{"formula": "InB3N4", "sg": "Pmm2", "xc": "rev-vdW-DF2", "density of states within about 0.2 eV of the Fermi energy [states/eV per atom]": 0.097}
{"formula": "rhombohedral VCl3 (vanadium trichloride)", "sg": "R-3", "case": "on the lattice of CrCl3", "xc": "rev-vdW-DF2", "density of states within about 0.2 eV of the Fermi energy [states/eV per atom]": 0.968, "spin polarization near the Fermi level [%]": 100, "largest single-site spin moment (m_max) [Bohr magnetons]": 1.848}
{"formula": "Li2MgSnGe2", "sg": "R3m", "case": "-0.8% biaxial strain in the (0001) plane", "xc": "GGA-PBE", "density of states within about 0.2 eV of the Fermi energy [states/eV per atom]": 0.153, "strain energy Es [meV atom⁻¹]": 0.931, "⟨σ∥⟩ (tension positive) [GPa]": -0.794}
{"formula": "RhO2", "sg": "P42/mnm", "xc": "r²SCAN", "density of states within about 0.2 eV of the Fermi energy [states/eV per atom]": 0.605}
{"formula": "SrSbP", "sg": "P4/nmm", "case": "+2.4% biaxial strain in the (001) plane", "xc": "PBE+D3", "remark": "doubtful: the k-mesh, or the interpolation on it, may be too coarse", "density of states within about 0.2 eV of the Fermi energy [states/eV per atom]": 0.118}
{"formula": "fcc elemental iron", "experiment": "ordered moment = 0.7 μB (γ, for Fe, neutron diffraction)", "xc": "r²SCAN", "remark": "not the ground state", "density of states within about 0.2 eV of the Fermi energy [states/eV per atom]": 0.792, "avg. Fermi velocity vF [10⁵ m/s]": 4.501, "spin polarization near the Fermi level [%]": -66.82, "largest single-site spin moment (m_max) [Bohr magnetons]": 2.925}
{"formula": "tetragonal Ti2AgCu", "sg": "P4mm", "case": "+3.38% shear strain between [001] and [100]", "xc": "GGA-PBE", "density of states within about 0.2 eV of the Fermi energy [states/eV per atom]": 0.610, "avg. Fermi velocity vF [10⁵ m/s]": 3.576, "strain energy Es [meV atom⁻¹]": 4.664, "shearing stress (τ) [GPa]": 2.768}
{"formula": "cubic Ag3In", "sg": "Pm-3m", "case": "on the lattice of Cd3In", "xc": "LDA", "density of states within about 0.2 eV of the Fermi energy [states/eV per atom]": 0.342}